DFT results

r²SCAN run on Ag5(PO4)Te(101) surface (P4/nmm, #129), terminated by 2 O, with O beneath finished: mean of the two principal surface stresses (tension positive) = 0.3 N/m
r²SCAN run on CoV2S4(110) surface (C2/m, #12), S-terminated, with V beneath finished: mean of the two principal surface stresses (tension positive) = 0.7 N/m
r²SCAN run on Ca3La2Si4 (P21/c), (100) surface, ending in Si over La finished: mean of the two principal surface stresses (tension positive) = -0.4 N/m
r²SCAN run on CsCl-type GdCu(111) surface, terminated by a half-occupied layer of Cu, with Gd beneath finished: mean of the two principal surface stresses (tension positive) = 1.5 N/m
r2SCAN+rVV10 run on B1 yttrium antimonide(111) surface, terminated by a half-occupied layer of Y, with Sb beneath finished: mean of the two principal surface stresses (tension positive) = -0.7 N/m
r²SCAN run on Sr2Pt2In(001) surface (C2/c, #15), terminated by a half-occupied layer of In, with Sr beneath finished: mean of the two principal surface stresses (tension positive) = 1.2 N/m
r²SCAN run on Sr3MgGe2(010) surface (Ibam, #72), Sr-terminated, with Ge beneath finished: mean of the two principal surface stresses (tension positive) = 0.8 N/m
r²SCAN run on Ag2CdGeS4(010) surface (Pmn21, #31), Ag2S2-terminated, with GeS beneath finished: mean of the two principal surface stresses (tension positive) = 0.1 N/m
r2SCAN+rVV10 run on K3BS3 (P21/c), (100) surface, ending in K over S finished: mean of the two principal surface stresses (tension positive) = 0.5 N/m
r2SCAN+rVV10 run on Au2TiTe3(010) surface (C2/m, #12), Au2TiTe3-terminated, with Au2TiTe3 beneath finished: mean of the two principal surface stresses (tension positive) = 0.3 N/m
r²SCAN run on Au2P3(010) surface (C2/m, #12), terminated by a half-occupied layer of P, with Au beneath finished: mean of the two principal surface stresses (tension positive) = 1.5 N/m
r²SCAN run on KO3 (potassium ozonide) (I4/mcm, #140), (110)-oriented surface, terminated by a half-occupied layer of K, with O beneath finished: mean of the two principal surface stresses (tension positive) = -0.3 N/m
r²SCAN run on Sc6AsS5 (C2/m), (10-1) surface, ending in Sc6AsS5 over Sc6AsS5 finished: mean of the two principal surface stresses (tension positive) = 1.9 N/m
r²SCAN run on Sr2Ga2S5 (Pbca), (100) surface, ending in half a plane of Sr2S2 over S finished: mean of the two principal surface stresses (tension positive) = 0.2 N/m
r²SCAN run on Y2FeAl4Ge2(101) surface (I4/mmm, #139), Al-terminated, with Ge beneath finished: mean of the two principal surface stresses (tension positive) = 1.0 N/m
r²SCAN run on In4GeS3(100) surface (I4/mmm, #139), In4GeS3-terminated, with In4GeS3 beneath finished: mean of the two principal surface stresses (tension positive) = 1.3 N/m